DFT results

| Formula | Space group | Case | Method | Remark | ⁹³Nb Fermi contact hyperfine coupling a_iso [MHz] |
|---|---|---|---|---|---|
| monoclinic HfO2 | P21/c | Nb on Hf's site next to a vacancy of O, charge -3, spin 1, on the O site with 3 Hf at a mean 2.08 Å, about C1 symmetry, nucleus: Nb with 4 O at 2.10 to 2.24 Å and 1 Hf at 2.78 Å, part of the defect and with the most spin | hybrid DFT (HSE06) | transition-metal guests' couplings missed their lab check; the ground state is unsure; much of the isotropic part may be the PAW potential's error; the PAW potential put a test molecule's isotropic part far off; the orbital term is left out, and may be large | -46.7 |